[DFT (r2SCAN)] Mg4Pd2Cu (R-3m): imaginary part of the interband dielectric function at 3 eV = 6.6, imaginary part of the interband dielectric function at 5 eV = 3.5
[DFT (r2SCAN)] V₆NiSi (#200): shortest V–V distance = 2.31 Å, NN V–Ni separation = 2.60 Å, NN V–Si separation = 2.61 Å
[DFT (r2SCAN)] Ni₅AuSe₈ (#216): electron occupation of the 3d subshell per nickel atom = 8.6, band center ε_3d − EF of occupied Ni states = -2.62 eV, electron occupation of the 5d subshell per gold atom = 9.5, band center ε_5d − EF of occupied Au states = -4.72 eV, electron occupation of the 4p subshell per selenium atom = 4.5, band center ε_4p − EF of occupied Se states = -3.97 eV
[r2SCAN+U] NaFeF₃ (#63): effective hole mass parallel to a = 8.0 mₑ
[DFT (r2SCAN)] Mg₁₄FeGa (#38): volume = 21.1 A^3/atom
[DFT (r2SCAN)] Na₃PaNp₃S₈ (#166): net spin moment = 0.87 Bohr magnetons per atom
[DFT (r2SCAN)] cubic SrSnO3 (Pm-3m): Sr-site Vzz = 0.00 ×10²¹ V/m², Sn-site Vzz = 0.00 ×10²¹ V/m², O-site Vzz = 8.82 ×10²¹ V/m², asymmetry parameter of the electric field gradient at O = 0.00, unsigned quadrupole coupling constant (QCC) of O = 5.46 MHz, highest O NQR frequency = 1.64 MHz
[r2SCAN+rVV10] Ba₂MgSbAs (#36): volume = 34.8 A^3/atom